•C≡Si_3 centre near the polar-face 4H-SiC/SiO$_{2}$ interface, 0.8 Å into the 4H-SiC from interface 2, the C face, (000-1), of 4H-SiC against SiO2, total charge 0, reaction: C-H + H′2 → C-H′ + HH′; DFT-HSE06 (remark: one path at one site in one model; this method missed its lab check); E$_{a}$ (forward): 3.62 eV; E$_{TS}$ − E$_{FS}$: 3.62 eV; total-energy change from initial to final state: 0.00 eV
regular Si-Si bonding site near the interface of Si(001) with SiO$_{2}$, 0.2 Å into the amorphous SiO2 from interface 2, total charge 0, reaction: Si-Si + H2 → Si-H + H-Si; DFT-r2SCAN (remark: one path at one site in one model; a route with other bond changes is lower; not checked against measurements); E$_{a}$ (forward): 2.37 eV; E$_{TS}$ − E$_{FS}$: 2.10 eV